Computed values

| compound | system | method | remark | stable charge state for EF from EV to EC in Si0.75Ge0.25 [e] |
|---|---|---|---|---|
| O vacancy near the SiO2/Si0.75Ge0.25(001) interface, with Si0.75Ge0.25 strained to Si | in the amorphous SiO2, 0.4 Å away from interface 1 | HISS | one site in one model; shallow levels aren't counted | 0.00 |